Computed values

surface reaction BHOC(CH3)(CHC(CH3)(O))_ads → acac_ads + BH_ads on Ru(10-15), acac: acetylacetonate / r2SCAN+rVV10//rev-vdW-DF2 (remark: not checked against measurements) / energy of reaction with all species adsorbed separately: -0.25 eV
the reaction Al(CH3)F2* → Al(CH3)F* + F* on Mo(321) / optB88-vdW//rev-vdW-DF2 (remark: this method puts whole depositions too far uphill) / energy of reaction with all species adsorbed separately: -0.13 eV